Computed values

At the MACE-MPA-0 (machine-learned potential) level, Al<sub>3</sub>CuLa (Fmm2) shows a bulk modulus of 79 GPa.
According to GGA-PBEsol, the (100) face of Eu<sub>5</sub>Pd<sub>2</sub> (C2/c) (8.2 Å thick) has a magnetic moment of 5.14 μB per atom.
According to PET-OMat-S (machine-learned potential), Al<sub>2</sub>AsGa<sub>2</sub>In<sub>2</sub>N<sub>3</sub>P<sub>2</sub> (P1) has a volume of 17.5 Å³ per atom.
At the r²SCAN level, an I-for-Se substitution (I<sub>Se</sub>) (next to 3 Mn and 1 Ti) in Mn<sub>2</sub>Se<sub>4</sub>Ti (P1) (1 out of 20) shows a lattice constant a of 3.718 Å, a lattice constant b of 6.626 Å, a lattice constant c of 7.186 Å, a mean distance from the doped site to its 4 nearest neighbours of 2.872 Å and a change in volume per atom of 2.177 %.